## C (space group Fd-3m), Be on C's site next to S on C's site, charge -1, spin 1/2, about Cs symmetry, nucleus: Be with 3 C at 1.61 Å and 1 S at 1.76 Å, part of the defect, 1.76 Å from the atom with the most spin
hybrid DFT (HSE06) results
A_iso(⁹Be): 1.48 MHz
⁹Be anisotropic hyperfine parameter b (A∥ = a + 2b): -0.36 MHz
quadrupole interaction constant eQV_zz/h for ⁹Be: 1.76 MHz
ηQ: 0.03
site spin magnetisation (Voronoi-cell integration): 0.005 electrons
s contribution to the site's PAW-sphere spin magnetisation: -0.001 electrons

## β-Ga2O3, titanium–beryllium defect pair (TiGa–BeGa), charge +1, spin 1/2, on the Ga site with 4 O at a mean 1.84 Å and the Ga site with 6 O at a mean 2.00 Å, about Cs symmetry, nucleus: Be with 4 O at 1.59 to 1.92 Å, part of the defect, 1.92 Å from the atom with the most spin
PBEsol on HSE06 geometries results
A_iso(⁹Be): 2.54 MHz
⁹Be anisotropic hyperfine parameter b (A∥ = a + 2b): -0.67 MHz
quadrupole interaction constant eQV_zz/h for ⁹Be: 0.96 MHz
site spin magnetisation (Voronoi-cell integration): -0.007 electrons

## AlN, germanium–beryllium defect pair (GeAl–BeAl), charge -1, spin 1/2, about Cs symmetry, nucleus: Be with 4 N at 1.79 to 1.84 Å, part of the defect, 3.15 Å from the atom with the most spin
r2SCAN on HSE06 geometries results
remark: this charge is never the stable one
A_iso(⁹Be): -2.74 MHz
⁹Be anisotropic hyperfine parameter b (A∥ = a + 2b): -0.47 MHz
quadrupole interaction constant eQV_zz/h for ⁹Be: 0.05 MHz
site spin magnetisation (Voronoi-cell integration): 0.013 electrons

## wurtzite GaN (space group P63mc), Be on Ga's site next to interstitial F, charge -1, spin 1/2, about Cs symmetry, nucleus: Be with 1 F at 1.54 Å and 3 N at 1.80 to 1.82 Å, part of the defect, 3.12 Å from the atom with the most spin
PBEsol on HSE06 geometries results
A_iso(⁹Be): 0.66 MHz
⁹Be anisotropic hyperfine parameter b (A∥ = a + 2b): -0.51 MHz
quadrupole interaction constant eQV_zz/h for ⁹Be: 0.79 MHz
site spin magnetisation (Voronoi-cell integration): 0.001 electrons

## 4H-SiC, beryllium substituting for carbon (BeC), 4H polytype, charge -1, spin 1/2, on the quasi-cubic site of C, about Cs symmetry, nucleus: Be with 4 Si at 1.97 to 2.02 Å, part of the defect and with the most spin
DD-PBE0 on HSE06 geometries results
A_iso(⁹Be): -5.93 MHz
⁹Be anisotropic hyperfine parameter b (A∥ = a + 2b): -5.41 MHz
quadrupole interaction constant eQV_zz/h for ⁹Be: 1.30 MHz
site spin magnetisation (Voronoi-cell integration): 0.307 electrons

## h-BN (space group P63/mmc), beryllium–beryllium defect pair (BeB–BeB), at the measured lattice, charge 0, spin 1, about C1 symmetry, nucleus: Be with 3 N at 1.55 to 1.59 Å, part of the defect, 1.59 Å from the atom with the most spin
DD-PBE0 on HSE06 geometries results
A_iso(⁹Be): 2.45 MHz
⁹Be anisotropic hyperfine parameter b (A∥ = a + 2b): -0.87 MHz
quadrupole interaction constant eQV_zz/h for ⁹Be: 2.40 MHz
site spin magnetisation (Voronoi-cell integration): 0.015 electrons